VOSe (C2/m) by r2SCAN+rVV10 -> atomic volume 16.1 A^3/atom
Ag$_{3}$As$_{2}$ (C2/m) by r2SCAN+rVV10 -> atomic volume 20.0 A^3/atom